First-principles data

Within r2SCAN meta-GGA, Ba5 Mg1 Sr2 Zn2 (No. 127) is found to have a ΔHf of -0.08 eV atom⁻¹. Within r2SCAN meta-GGA, francisite-type ErCu₃O₂(SeO₃)₂Cl is found to have a ΔHf of -1.39 eV atom⁻¹. Within r2SCAN meta-GGA, Y3ScMg6 (P21/m) is found to have a ΔHf of -0.07 eV atom⁻¹. Within r2SCAN+U+rVV10, I5 Mn1 Rb1 Sr1 (No. 15) is found to have a ΔHf of -1.43 eV atom⁻¹. Within r2SCAN meta-GGA, BaPdO3 (R-3m) is found to have a ΔHf of -1.61 eV atom⁻¹. Within r2SCAN meta-GGA, O6 Ru1 Sb2 (No. 136) is found to have a ΔHf of -1.31 eV atom⁻¹. C₁₆H₈F₃I₃N₂ (No. 7) was studied in r2SCAN+rVV10, where its ΔHf equals -0.09 eV atom⁻¹. Ba2 Ge1 Pd1 Rh1 (No. 129) was studied in r2SCAN meta-GGA, where its ΔHf equals -0.65 eV atom⁻¹. C₁₇H₁₈O₄S (No. 4) was studied in r2SCAN+rVV10, where its ΔHf equals -0.22 eV atom⁻¹. Within r2SCAN+U, F7 Fe4 O1 (No. 36) is found to have a ΔHf of -2.40 eV atom⁻¹. Within r2SCAN meta-GGA, YRu2Ge3 (Cmcm) is found to have a ΔHf of -0.52 eV atom⁻¹. Within r2SCAN meta-GGA, Tl2PaTaO8 (Cmmm) is found to have a ΔHf of -2.32 eV atom⁻¹. Within r2SCAN meta-GGA, Ba4LaTa3O12 (Im-3m) is found to have a ΔHf of -3.18 eV atom⁻¹. Within r2SCAN meta-GGA, Al2 La3 Mg1 (No. 164) is found to have a ΔHf of -0.31 eV atom⁻¹. Within r2SCAN+U, Al1 Mg30 Mn1 O32 (No. 123) is found to have a ΔHf of -2.97 eV atom⁻¹. Within r2SCAN+U+rVV10, (NH₄)₂Co[B₆O₇(OH)₆]₂·4H₂O (No. 2) is found to have a ΔHf of -1.69 eV atom⁻¹. Within r2SCAN meta-GGA, Fe2 Ga2 Ir1 Rh1 Ti2 (No. 115) is found to have a ΔHf of -0.60 eV atom⁻¹. Within r2SCAN meta-GGA, Ag1 Hf1 Pt6 (No. 123) is found to have a ΔHf of -0.60 eV atom⁻¹. La1 Mg1 Sn6 (No. 123) was studied in r2SCAN meta-GGA, where its ΔHf equals -0.22 eV atom⁻¹. Y4Te3Se (R-3m) was studied in r2SCAN+rVV10, where its ΔHf equals -1.67 eV atom⁻¹. Within r2SCAN meta-GGA, Al1 Sc1 Sn1 (No. 63) is found to have a ΔHf of -0.42 eV atom⁻¹. Ca2 P2 Pt5 (No. 123) was studied in r2SCAN meta-GGA, where its ΔHf equals -0.93 eV atom⁻¹. S3 Si1 Sr1 (No. 12) was studied in r2SCAN meta-GGA, where its ΔHf equals -1.46 eV atom⁻¹. Within r2SCAN meta-GGA, As1 Sc3 Te2 (No. 15) is found to have a ΔHf of -1.42 eV atom⁻¹.